First-principles data

Formula & System & Method & Remark & Result \\
\hline
H-terminated Si(001)-(2×1) except at the reaction site & reaction C2H4(g) → C2H4* (addition to dangling bonds; one C atom bonds to each site) at the two atoms of one dimer (bare Ge and bare Ge), 2.36 nm² surface cell & ωB97M-V//r2SCAN+rVV10 & not checked against measurements & adsorption energy before reaction (negative if bound) -0.73 eV; reaction energy relative to the separated reactants -1.61 eV \\
Si(001)-(2×1) with SB steps having rebonded edges and H passivation away from the reaction site & reaction SiH3Cl(g) → SiH3* + Cl* (dissociative adsorption) at the two atoms of the upper terrace's last dimer (bare Si and bare Si), 4.73 nm² surface cell & rev-vdW-DF2//r2SCAN+rVV10 & not checked against measurements & adsorption energy before reaction (negative if bound) -0.31 eV; reaction energy relative to the separated reactants -2.18 eV \\
clean GaAs(001)(2×4)-β2 & reaction CBr4(g) → CBr3* + Br* (dissociative adsorption; CBr3 goes to the As atom and Br to the Ga atom) at a threefold atom at the trench's edge and the dimer atom that it bears (bare Ga and bare As), 2.55 nm² surface cell & ωB97M-V//r2SCAN+rVV10 & not checked against measurements & adsorption energy before reaction (negative if bound) -0.49 eV; reaction energy relative to the separated reactants -2.67 eV \\
amorphous SiO$_2$ surface with a coverage of 4.1 OH/nm² & etch step (*O)2Si(OH)2 + HF(g) → (*O)SiF(OH)2 + *OH (HF breaking the Si-O back bond; once the site has reacted with 1 H2O), Si site with initial Si-O bond lengths of 1.61, 1.63, 1.63 and 1.63 Å, cleavage of the 1.63 Å bond, 1.45 nm² surface cell & HSE06-D3(BJ)//r2SCAN+rVV10 & not checked against measurements; one patch of a glass that a learned potential made; one site of one small amorphous model; the surface is metastable, as it has a lower form & reactant adsorption energy (negative if bound) -0.56 eV; reaction energy from separated reactants to product -0.33 eV; reaction energy E$_{rxn}$ of product formation at the best site located, referenced to infinitely separated reactants -0.61 eV \\